Simulation summary

[B3LYP-D4/C-PCM] first intermediate in the aqueous cleavage of the Si-As bond of SiF3-AsH2 (a cluster model of arsenic-doped silicon) by HF, 3 further explicit waters, etchant at 1 mol/L, associative path; at this point: adduct: d(Si–As) for the bond to the leaving group = 2.374 Å